At the DFT (PBEsol) level, a (100)-oriented GaPb$_2$Sn$_2$ surface (P2/c) (12.2 Å thick film) shows a mean nearest-neighbor separation of 2.862 Å, a film thickness t from the outermost nuclear positions of 9.188 Å and a shortest interatomic distance d$_{min}$ of 2.797 Å.
At the PBE+D3(BJ) level, Ga$_3$Se$_2$S (Cm) shows a hole eff. mass (directional harmonic avg.) of 0.270 mₑ.
At the PET-OMAD-S (machine-learned potential) level, the (11-20) surface of CuPt-ordered InGaAs2 (R3m) (4.2 Å film) shows a surface energy of 0.47 J m⁻².
According to PBE+D3(BJ), a 2D sheet of ordered GaSe$_{0.5}$S$_{0.5}$ (P$\bar{3}$m1) (2L) has a mean nearest-neighbor separation of 2.410 Å, a thickness between the outermost atoms of 12.64 Å and an average layer spacing d$_{avg}$ of 8.001 Å.